{"formula": "(110)-oriented BeBiLaBaS5 surface", "sg": "P2_12_12_1", "xc": "r²SCAN+rVV10", "surface energy per unit area [J/m2]": 0.70}
{"formula": "RbClO4", "sg": "P63mc", "xc": "r²SCAN+rVV10", "calculated E_gap [eV]": 6.52}
{"formula": "PbGeWO5", "sg": "C2/m", "xc": "DFT (r2SCAN)", "calculated E_gap [eV]": 2.80}
{"formula": "TaTi2Ge2C2", "sg": "P-3m1", "xc": "DFT (r2SCAN)", "volume per atom [Å3/atom]": 13.5}